Calculated properties

We ran hybrid DFT (HSE06) on cubic barium yttrium oxide (#227) and found that its volume is 17.5 Å³ per atom.
We ran DFT (PBEsol) on a Cu_Zn center in a sheet of ZnSnS₂ (1 in 8) (remark: doubtful) and found that its ionization potential is 5.74 eV.
We ran r²SCAN+rVV10 on an As_S center (next to 2 La, 3 Tl and 1 Y) in monoclinic Tl₂YLaS₄ (#10) (1 in 16) and found that its net spin moment of the cell is 1 μB and its largest spin moment on one atom is 0.347 μB.
We ran HISS on rhombohedral Rh₂₅Zr₂ (#166) (far pair) (remark: doubtful: it includes the strain energy of another functional's geometry) and found that its interaction energy of the pair (negative for attraction) is 0.357 eV.
We ran hybrid DFT (HSE06) on Zr2Cu2Si2AsP (P4mm) and found that its density of states within about 0.4 eV of the Fermi level is 0.144 states/eV per atom.
When cubic Cr₂Hf (#227) is calculated with DFT (r2SCAN), the density of states within about 0.4 eV of the Fermi level is 0.644 states/eV per atom.
When ZrGe (Pnma) is calculated with optB86b-vdW (remark: doubtful: it includes the strain energy of another functional's geometry), the energy of formation is -0.85 eV per atom.
We ran DFT (PBEsol) on a neutral V_Ir center in tetragonal Ir₂FeMg (#123) (32-atom cell) and found that its mean outward shift of the defect site's first shell of neighbours is -0.021 Å and its largest shift of a host atom is 0.089 Å.
When the (001) tetragonal IrSr₂N₂ surface (#139) (6.2 Å film) is calculated with PET-MAD-S 1.6 (machine-learned potential), the surface energy is 0.68 J/m².
When tetragonal Rh₂W (#141) is calculated with DFT (PBEsol), the volume is 14.1 Å³ per atom.
We ran hybrid DFT (HSE06) on the (10-10) hexagonal Rh₅Cr surface (#189) (12.0 Å film) and found that its work function is 4.22 eV.
We ran DFT (r2SCAN) on a neutral V_Mg center (12-fold site) in tetragonal Zn₄LaMg₈ (#139) (52-atom cell, from the pure elements) (remark: doubtful) and found that its defect formation energy is 1.37 eV.
We ran SG4 on the (100) orthorhombic CrTi₅ surface (#65) (8.9 Å film) (remark: doubtful: it includes the strain energy of another functional's geometry) and found that its surface energy is 2.08 J/m².
We ran mBEEF on the (010) monoclinic GeSi₅ surface (#11) (5.8 Å film, hydrogen-capped) and found that its ionization potential is 5.30 eV.
When rhombohedral In₂Ti₂N (#166) is calculated with SG4 (remark: doubtful: it includes the strain energy of another functional's geometry), the energy of formation is -0.91 eV per atom.
We ran DFT-LDA on tetragonal AgCs₂F₄ and found that its calculated band gap is 0.00 eV. In experiments on AgCs2F4 (phase not stated), the optical gap is 2.2 eV (charge-transfer absorption, optical absorption).